Calculated properties

TaWMo, (010) film, about 14 Å thick (on the ordered crystal's own axes), with Ti for the outermost Mo
functional: PBE
average nearest-neighbor distance: 2.736 Å
thickness d from the bottommost to the topmost atom: 11.30 Å
separation between a replacement atom and the closest atom in the rest of the thin film: 2.800 Å

ordered In₀.₅Ga₀.₅As₀.₂₅Sb₀.₇₅ in P1, #1, Ti dopant on a Ga site (TiGa) (next to 4 Sb), 1-in-8 replacement
functional: LDA
remark: doubtful: the moment doesn't fit the electron count, so bands are partly filled on this k-mesh
net spin magnetisation per cell: 0.706 μB
max. atomic spin moment m_s: 0.578 μB

ordered Ge₀.₆₂₅Si₀.₃₇₅ in Cm, #8, neutral Si on the Ge site (SiGe) (site 4 of 10), Ge-rich environment, 32 atoms per supercell
functional: PBE
E_f: -0.10 eV

TiCoNi₂Al₂ in Amm2, #38
functional: PBEsol
atomic volume: 12.1 Å^3/atom

C54-TiSi₂
functional: vdW-DF-cx
near-Fermi-level density of states (DOS, window half-width ≈ 0.2 eV): 0.364 states/eV per atom

2H-SiC in P6₃mc, #186, neutral C vacancy (VC), Si-rich environment, 36 atoms per supercell
functional: r2SCAN
remark: doubtful: it includes the strain energy of another functional's geometry
E_f: 4.68 eV

ordered Si₀.₅Ge₀.₅O₂ in P4̄2₁m, #113, (100) facet, film thickness 6.5 Å
functional: PBE
average nearest-neighbor distance: 1.775 Å
separation of the film's two opposite outermost atomic planes: 6.271 Å
shortest interatomic distance: 1.714 Å

corundum-type In2O3 in R-3c, (0001) surface, 7.3 Å film
functional: LAK
remark: doubtful: it includes the strain energy of another functional's geometry
surface energy: 1.42 J/m2

ZrSnN₂Cl₂ in C2/m, #12, 2D sheet, 1 layer thick
functional: HSE06@PBE
calculated direct band gap: 2.852 eV

Zn5S3SeTe in Cm, neutral Te-on-S antisite (site 2 of 3), 30-atom cell, from the pure elements
functional: SevenNet-l3i5 (machine-learned potential)
E_f: 0.89 eV

Bi2Se in P-3m1, Te substituting for Se (6-fold site), 1 in 12
functional: LDA
substitutional energy: 0.28 eV

Mo₃Nb₂VS₁₂, 2D sheet
functional: r2SCAN
remark: doubtful
near-Fermi-level density of states (DOS, window half-width ≈ 0.4 eV): 0.419 states/eV per atom